Simulation summary

compound & symmetry & case & functional & remark & surface energy [J/m^2] \\
\hline
Co$_{3}$PdNi$_{3}$ (100) & I4mm & thickness t = 5.0 Å & PBEsol & - & 2.41 \\
ScCr$_{2}$Te$_{4}$ (001) & C2/m & thickness t = 12.2 Å & PBEsol & - & 0.93 \\
In2Te & P-3m1 & (0001) surface, 16.6 Å film & LDA & - & 0.52 \\
MnPdTe$_{4}$ (010) & C2/m & thickness t = 6.0 Å & r²SCAN & - & 0.50 \\
VNiGa & P63/mmc & (11-20) surface, 8.2 Å film & rMS-RPBEl & doubtful: it includes the strain energy of another functional's geometry & 1.86 \\
Ca$_{2}$Ag (10$\bar{1}$0) & P$\bar{6}$2m & thickness t = 14.1 Å & PBEsol & - & 0.59 \\
CaCu$_{4}$Zn$_{4}$ (101) & I4/m & thickness t = 7.6 Å & HSE03 & doubtful: it includes the strain energy of another functional's geometry & 1.02 \\
Mg$_{2}$LaAu$_{4}$Zn (10$\bar{1}$0) & R$\bar{3}$m & thickness t = 5.2 Å & r²SCAN & - & 0.95 \\
Hf$_{3}$ZnO (110) & Cmcm & thickness t = 6.4 Å & r²SCAN & - & 2.06 \\
Y$_{2}$Pt$_{6}$P (0001) & R$\bar{3}$m & thickness t = 22.7 Å & r²SCAN & - & 1.05 \\
Ba2SrSb2 & P-3m1 & (11-20) surface, 8.6 Å film & HSE06 & doubtful: it includes the strain energy of another functional's geometry & 0.43 \\
MgScIr2Ga2 & P-3m1 & (11-20) surface, 4.3 Å film & HSE12 & doubtful: it includes the strain energy of another functional's geometry & 1.67 \\
Y$_{5}$ScCu$_{4}$ (110) & P4/mmm & thickness t = 4.8 Å & PBEsol & - & 1.10 \\
RbMgAgTe$_{2}$ (100) & I$\bar{4}$m2 & thickness t = 11.2 Å & r²SCAN & - & 0.45 \\
Cd2In2O5 & R3m & (11-20) surface, 5.3 Å film & r²SCAN & - & 1.03 \\
Mo$_{2}$Co$_{3}$Si$_{4}$ (010) & Imm2 & thickness t = 11.6 Å & SOGGA & doubtful: it includes the strain energy of another functional's geometry & 2.70 \\